Computed values

Ti3Al (P63/mmc) by rev-vdW-DF2 -> enthalpy of formation at 298 K (harmonic approximation) -0.282 eV/atom
gaseous MoO, name: molybdenum monoxide by ωB97X-D3(BJ) -> Hirshfeld charge q(Mo) 0.39 e, Hirshfeld charge q(O) -0.39 e, Hirshfeld spin on Mo 3.92, Hirshfeld spin on O 0.07
cobalt interstitial in hydrogenated silicon nitride glass (SiN:H), 20 at.% hydrogen, lowest-energy site per supercell, averaged over supercells by r2SCAN+rVV10 on r2SCAN geometries (remark: not checked against measurements; the glass is a bond-switching model) -> (+/0) thermodynamic transition level above the valence band edge 2.02 eV, (0/-) thermodynamic transition level above the valence band edge 2.14 eV
lone Mo ad-atom on Ir(100) by transition-state theory on PBEsol with r2SCAN+rVV10's prefactor (remark: the same calculation in r2SCAN+rVV10 missed its lab check on barriers; the prefactor is assumed, and may be tenfold off) -> rate constant k_ex(25 °C) per path for exchange with a surface atom 2.2e-07 s⁻¹, rate constant k_ex(100 °C) per path for exchange with a surface atom 0.0016 s⁻¹, rate constant k_ex(250 °C) per path for exchange with a surface atom 40 s⁻¹, rate constant k_ex(400 °C) per path for exchange with a surface atom 11000 s⁻¹
Si-terminated MoSi2(10-11) slab (hexagonal bulk structure) with CH2CHC adsorbed by rev-vdW-DF2 (remark: this method missed its lab check) -> formation energy relative to CH4(g) and H2(g) 3.00 eV
gas-phase ion-pair formation e⁻ + Ti(NH2)3(NMe2) → Ti(NH2)2(NMe2)⁺ + NH2⁻ + e⁻ by B2GP-PLYP-D3(BJ)//ωB97X-D3(BJ) (remark: not checked against measurements) -> reaction threshold energy from thermochemistry at 0 K 9.02 eV
reaction Si(OH)3-OHf(OH)3 + HF (aqueous Si–O cleavage, Hf silicate cluster model), 3 added explicit waters, c(etchant) = 1 mol/L, along the associative path by LC-ωPBE-D3(BJ)/SMD//B3LYP-D4 (remark: this method missed its lab check; includes the metal's uptake of water; the metal may hold too few waters; forms with a further bridge, which can be much lower, were left out) -> Gibbs energy change ΔG for forming the prereaction complex from the separated reactants at 25 °C -57.8 kJ/mol, Gibbs free energy of the first transition state (Si-F bond formation) relative to the separated reactants at 25 °C -13.6 kJ/mol, relative free energy ΔG of the adduct IM1 at 25 °C (separated reactants taken as zero) -21.7 kJ/mol, TS2 free energy vs. free reactants (2 H transfers, 25 °C) 3.3 kJ/mol, Gibbs free energy of the second intermediate (adduct) relative to the separated reactants at 25 °C -37.3 kJ/mol, ΔG(TS3, Si–O cleavage) vs. separated reactants at 25 °C -3.8 kJ/mol
free-standing (110) slab of polar orthorhombic (Pca21) Hf0.5Zr0.5O2 with 8 cation layers, polarization along c, alternating Hf and Zr planes, 1 O per 37 Å² cell on each surface replaced by 2 F each by r2SCAN+rVV10 (remark: not checked against measurements) -> average cation–F bond length for surface F coordinated to 1 cation 1.91 angstrom, average net Bader charge of F with 1 cation neighbor at the surface -0.70 e, mean bond distance from surface F to its 2 nearest-neighbor cations 2.19 angstrom, average Bader charge of 2-fold coordinated surface F -0.78 e, mean bond distance from surface O to its 3 nearest-neighbor cations 2.10 angstrom, average Bader charge of 3-fold coordinated surface O -1.30 e
the reaction Mo(NO)* → Mo* + NO* on Mo(321) by harmonic transition-state theory on r2SCAN+rVV10//rev-vdW-DF2 (remark: the same calculation in rev-vdW-DF2 missed its lab check on barriers) -> log10 of the reverse rate constant in s⁻¹ at 300 °C, per site at unit coverages 9.7
gas-phase dissociative electron attachment e⁻ + Si(OMe)3(OAc) → Si(OMe)2(OAc) + OCH3⁻ by r2SCAN-D4//ωB97X-D3(BJ) (remark: not checked against measurements) -> reaction threshold energy from thermochemistry at 0 K 3.28 eV
unsupported w-AlN(10-10) film (P6_3mc, 6 cation layers), cell: 2×1, cell area: 31 Å², H2O uptake: 4 per face per cell by LDA on r2SCAN+rVV10 geometries (remark: the same calculation in r2SCAN+rVV10 missed its lab check) -> surface energy per unit area (mean of both faces, relative to the crystal and free H2O at 0 K) -2.8 J m⁻², total-energy change on adsorption per H2O added to the pristine slab (negative if stabilizing) -2.542 eV
one Ni atom replacing one Si atom 3.0 Å under the Si-terminated (111) face of NiSi2 by rev-vdW-DF2 (remark: this method missed its lab check on pure metals) -> substitutional incorporation energy of Ni from its ferromagnetic elemental solid, with the displaced Si placed in solid Si -0.22 eV, energy of the impurity at this site relative to the same kind of site 4.6 Å deep (negative means more stable here) 0.24 eV
zinc-blende Si0.5Ge0.5 (F-43m, no. 216), Si vacancy (VSi), ordered alloy, lowest-energy configuration for each charge state by HSE (remark: the spin is unsure; not checked against measurements) -> relaxation volume in charge state 0 -18.1 Å^3, minimum dE_f/dε over defect orientations for biaxial tensile strain in the (001) plane, charge state 0 26 meV/%, (dE_f/dε_∥)_max over orientations, (001) biaxial strain, tension positive, q = 0 320 meV/%, lowest slope of formation energy vs. tensile strain among defect orientations, uniaxial stress along [110], charge 0 12 meV/%, strain derivative of the defect formation energy for uniaxial stress along [110] (tensile strain positive), charge state 0, maximum over defect orientations 154 meV/%
amorphous In2O3, O atom (neighbours In at 2.10 Å (which has 5 O), In at 2.10 Å (5 O), In at 2.10 Å (5 O); 3.16 Å from the defect) at an O vacancy (charge +2; the missing O was bonded to 3 In; nearest metals In at 2.1 Å, In at 2.1 Å, In at 2.3 Å, In at 3.5 Å and In at 3.6 Å) by HSE06 ΔSCF on r2SCAN geometries (remark: not checked against measurements; a learned potential made the glass; includes a lasting rearrangement of the glass; without the cell's charged background, about 0.2 eV higher per unit of positive charge) -> O 1s chemical shift in binding energy, referenced to the average of all O sites in the defect-free film 0.37 eV
Cr + La system (two neutral atoms in free space), lowest state identified, spin-unrestricted SCF by scalar-relativistic r2SCAN -> S² expectation value at an internuclear distance of 2.2 Å 4.65
GaN (P6_3mc, no. 186), antimony on the gallium site at the (10-10) inversion domain boundary (IDB*), q = 0 by PBEsol on r2SCAN geometries (remark: not checked against measurements) -> ΔE_seg (site adjacent to the fault plane, nearest position, negative = segregation favored) -0.492 eV
interstitial N at the coincidence interface of tetragonal WSi2(110) with Si-terminated 3C-SiC(111), one solute atom per 0.71 nm², matched at 4:9 surface cells, rotated by 0.2°, SiC strained by -1.7% and -2.5% by RPBE (remark: the same calculation in r2SCAN missed its lab check; an idealized interface, with no sites tried inside the SiC) -> solute-induced change in the work of separation per solute atom in the Rice-Wang model, solute on the WSi2 side after fracture (negative = embrittling) -0.57 eV
a-Ta2O5 (4.7 OH/nm²), reaction O-H* + Ru(EtCp)(NC4H4) → O-Ru(NC4H4)* + EtCpH (Ru(EtCp)(NC4H4) = (ethylcyclopentadienyl)(pyrrolyl)ruthenium), simulation cell cross-section 1.27 nm² by ωB97M-V//r2SCAN+rVV10 (remark: r2SCAN+rVV10 missed its lab check on barriers; one patch of a glass that a learned potential made; the slab has a lower form) -> energy barrier with respect to the adsorbed state 2.51 eV, energy of the transition state with respect to the separated reactants 0.42 eV
gas-phase reaction MoF6 + Si(NH2)(OSiH3)3 → Mo(NHSi(OSiH3)3)F5 + HF, second reactant: a molecular model of an amino group on oxide; surface modeled: silicon oxynitride by ωB97M-V//ωB97X-D3(BJ) -> transmission coefficient κ (Eckart tunneling, highest TS, 100 °C) 1, transmission coefficient κ (Eckart tunneling, highest TS, 200 °C) 1, transmission coefficient κ (Eckart tunneling, highest TS, 300 °C) 1, transmission coefficient κ (Eckart tunneling, highest TS, 400 °C) 1
cluster of 5 Ag atoms on adsorbate-free Ge(100) in the p(2×2) buckled-dimer reconstruction, without surface reaction by rev-vdW-DF2 (remark: the same calculation in r2SCAN+rVV10 missed its lab check; may include a change of the surface itself; an atom lies within the surface) -> energy of the heaped or upright form less the flat-lying form 0.51 eV
Ru (P6_3/mmc, no. 194), freestanding 0.85-nm-thick (0001)-oriented thin film, 4-layer slab by r²SCAN (remark: not checked against measurements) -> energy per atom relative to the bulk crystal at 0 K 0.565 eV/atom, excess energy per unit nominal surface area at 0 K 2.85 J m⁻²
non-crystalline In–Ga–Zn oxide with [In]:[Ga]:[Zn] = 2:1:2, O atom (bonded to 2 Ga and 1 Zn at 1.87 to 2.05 Å), pristine, quenched model 2 by HSE06 on r2SCAN geometries (remark: such values missed their lab check; a learned potential made the glass) -> electric quadrupole coupling constant C_Q of the O-17 nucleus 4.57 MHz
α-Al2O3 (R-3c, no. 167), defect pair of N on the O site and H at an interstitial site (N_O–H_i), lowest-energy configuration for each charge state by r²SCAN (remark: not checked against measurements) -> relaxation volume in charge state 0 3.5 Å^3, strain derivative of the formation energy in charge state 0 under tensile biaxial strain in the (001) plane -68 meV/%, lowest slope of formation energy vs. tensile strain among defect orientations, uniaxial stress along [100], charge 0 -35 meV/%, strain derivative of the defect formation energy for uniaxial stress along [100] (tensile strain positive), charge state 0, maximum over defect orientations -17 meV/%
the gas-phase oxidative addition Pt(CH2CHCH2)2 + Si2H6 → Pt(CH2CHCH2)2(SiH3)2 by ωB97X-D3(BJ) -> Hirshfeld partial charge on the Pt atom of the first reactant 0.27 e, reacting Si–Si bond distance in reactant 2 2.33 angstrom, Mayer bond order for the Si-Si bond of the second reactant that undergoes reaction 0.95, second reactant's Hirshfeld charge on the reaction-site silicon atom 0.2 e
hydroxylated α-cristobalite SiO2(101) with 4.9 single silanols per nm², reaction O-Ta(NMe2)4* + H → O-Ta(NMe2)3* + HNMe2 (ligand's removal by a hydrogen atom; following O-H* + Ta(NMe2)5 → O-Ta(NMe2)4* + HNMe2; the grafted Ta is bonded to one O of the surface), periodic surface cell, 1.63 nm² by HSE06-D3(BJ)//r2SCAN+rVV10 with a ωB97M-V cluster correction (remark: not checked against measurements; an electron probably moves on adsorption; the surface has already gained unpaired spins) -> binding energy before reaction (negative if bound) -0.68 eV
Ni3Al (Pm-3m), H trapped at a vacancy of Ni by PBEsol on rescaled r2SCAN geometries (remark: not checked against measurements; run without spin, though r2SCAN would give the crystal moments) -> log10 of the vacancy-to-host-atom ratio at which half of the hydrogen is trapped at 100 °C -4.2, log10 of the vacancy-to-host-atom ratio at which half of the hydrogen is trapped at 400 °C -2.7, log10 of the vacancy-to-host-atom ratio at which half of the hydrogen is trapped at 800 °C -2.1
zinc-blende GaAs, Si at an interstitial site (Si_i), 1×10²⁰ cm⁻³ of defects in the +2 charge state, neglecting phonon-carrier scattering by HSE06 (partly with r2SCAN force constants) + T-matrix and Boltzmann transport (remark: the same calculation in r2SCAN missed its lab check on dopants that give free carriers; the defect's scattering is probably a little low; from a small supercell, whose images affect the defect strongly) -> avg. phonon-defect scattering rate (ΔIFC only, f = 0.5 THz) 0.0061 ns⁻¹, avg. phonon-defect scattering rate (ΔIFC only, f = 1 THz) 0.11 ns⁻¹, avg. phonon-defect scattering rate (ΔIFC only, f = 1.5 THz) 1.5 ns⁻¹, avg. phonon-defect scattering rate (ΔIFC only, f = 2 THz) 24 ns⁻¹, avg. phonon-defect scattering rate (ΔIFC only, f = 3 THz) 75 ns⁻¹, avg. phonon-defect scattering rate (ΔIFC only, f = 4 THz) 360 ns⁻¹
hydroxyl-terminated wurtzite ZnO(0001) with bridging OH at a surface density of 5.6 nm⁻², O atom (in C2H5O3Zn; bonded to 2 O) of the adsorbed product of the step O-ZnEt* + O3 → O-Zn(OOOEt)* (earlier: ZnEt2 binds at O-H and loses Et as C2H6), surface coverage 0.92 nm⁻² by HSE06 ΔSCF on r2SCAN+rVV10 geometries (remark: not checked against measurements; the slab has an unscreened polarization field; the product may have lower forms; less sure, as electrons probably drifted into a level that the hole pulls down) -> core-level O 1s binding-energy shift (relative to O bonded to 2 O in gaseous O3) -10.10 eV
P42/mnm SnO2 with [F_O] = 1.7×10²¹ cm⁻³ (3.12% of O sites), periodically doped with neutral impurities, r2SCAN cell parameters from before doping, excluding SOC by LAK on r2SCAN geometries (remark: the same calculation in HSE06 missed its lab check) -> ΔE_BM (pristine host, rigid-band model, equal electron density) 1.776 eV, optical mass for the same number of electrons added to the frozen bands of the undoped host 0.454 m0, unscreened plasma energy E_p for an equal density of conduction electrons in the frozen band structure of the undoped crystal 2.29 eV
gas-phase reaction Al(CH3CH(CH2)CH3)2(CH3) → Al(CH3CH(CH2)CH3)(CH3)2 + CH3CHCH2 by transition-state theory on CCSD(T)//PBE0-D3(BJ) with Lindemann falloff (remark: the same calculation in ωB97M-V missed its lab check on main-group rates) -> log10 k(T, p) in s⁻¹ for T = 300 °C, p = 100 Pa, bath gas N2 -1.4
ScAu2 (I4/mmm, no. 139) by PBEsol + Boltzmann transport with electron-phonon scattering (remark: the same calculation in r2SCAN missed its lab check) -> electrical resistivity due to phonon scattering at 295 K, current along a 9.00 uOhm cm, phonon-limited electrical resistivity along c at 295 K 10.7 uOhm cm, phonon-limited electrical resistivity at 295 K from the direction-averaged conductivity 9.52 uOhm cm, EMFP at 295 K (ρλ product / phonon-limited resistivity) 16.7 nm
O vacancy near the interface of HfO2/SiO2 on the Si(001) substrate, 1.6 Å from interface 2 (first SiO2/HfO2 interface), on the a-HfO2 side, 3 Hf in the site's coordination shell by HISS (remark: one site in one model; shallow levels aren't counted; the defect moves or rebonds away from this site; a lower structure may be missing) -> thermodynamically stable charge state across the entire band gap of Si 2 e